Simulation summary

Formula & Symmetry & Theory & Remark & Magnetic moment [μB per atom] \\
\hline
orthorhombic copper peroxide & Pbca & DFT-HSE06 & - & 0.00 \\
cubic Dy$_5$Lu$_3$Ir$_2$Al$_2$ & F-43m & DFT-r2SCAN & 4f moments left out & 0.00 \\
orthorhombic carbon dioxide & Pnma & rev-vdW-DF2 & - & 0.00 \\
trigonal ordered Hg$_{0.8}$Cd$_{0.2}$Te & P3m1 & r²SCAN+rVV10 & - & 0.00 \\
Cu2CdSnSeS3 & Cm & DFT-r2SCAN & - & 0.00 \\
PtSO4 & Im-3m & DFT-r2SCAN & - & 0.00 \\
monoclinic Na$_2$Co$_5$O$_{10}$ & P2$_1$/m & r²SCAN+U+rVV10 & - & 0.00 \\
orthorhombic Ta$_5$O$_{11}$Cl$_2$ & Amm2 & r²SCAN+D4 & - & 0.00 \\
Li2PbTeO6 & R-3 & r²SCAN+rVV10 & - & 0.00 \\
cubic SrHfF$_6$ & Fm-3m & HSEsol & - & 0.00 \\
orthorhombic BiBeSiBO$_6$ & Pca2$_1$ & r²SCAN+rVV10 & - & 0.00 \\
SrNi2In3 & P6/mmm & DFT-r2SCAN & - & 0.00 \\
CsRbLiGaAs2 & Cmce & HSE06+D3 & - & 0.00 \\
orthorhombic Al$_2$BN$_3$ & Cmc2$_1$ & DFT-r2SCAN & - & 0.00 \\
trigonal KSrCaNF$_2$ & P3m1 & DFT-r2SCAN & - & 0.00 \\
rhombohedral La$_5$Zn$_3$P$_3$O$_5$Br$_2$ & R-3m & r²SCAN+rVV10 & - & 0.00 \\
monoclinic Tl$_2$WO$_6$ & P2/c & r²SCAN+rVV10 & - & 0.00 \\
monoclinic KMoS$_2$ & P2/m & DFT-r2SCAN & - & 0.00 \\
tetragonal Ni$_2$GaGe$_3$ & P-4m2 & DFT-r2SCAN & - & 0.00 \\
rhombohedral Pb$_6$Cu$_2$S$_7$ & R-3 & DFT-r2SCAN & - & 0.00 \\
orthorhombic magnesium ditelluride & Pnnm & HSEsol & - & 0.00 \\
tetragonal Sc$_2$Co$_2$In & P4/mbm & DFT-r2SCAN & the magnetic order is undecided & 0.37 \\
cubic FeNi$_3$Si$_8$ & Pm-3m & DFT-r2SCAN & - & 0.00 \\
rhombohedral AlSi$_4$C$_4$N & R3m & r²SCAN+rVV10 & - & 0.00 \\
hexagonal Ti$_5$Ge$_3$ & P6$_3$/mcm & DFT-r2SCAN & - & 0.00 \\
trigonal Y$_6$C$_5$ & P-3m1 & r²SCAN+rVV10 & - & 0.00 \\
tetragonal aluminum tantalate & I4$_1$md & DFT (LDA) & - & 0.00 \\
tetragonal AcTc$_2$Ge$_2$ & I4/mmm & DFT-r2SCAN & the magnetic order is undecided & 0.44 \\
tetragonal LiLa$_2$CuO$_2$Se$_2$ & P-4m2 & DFT-r2SCAN & - & 0.00 \\
Li3AlP2 & Cmce & DFT-r2SCAN & - & 0.00 \\
Cr2CoB2 & Immm & DFT-r2SCAN & - & 0.00 \\
SrLaGaO4 & Cmcm & DFT-r2SCAN & - & 0.00 \\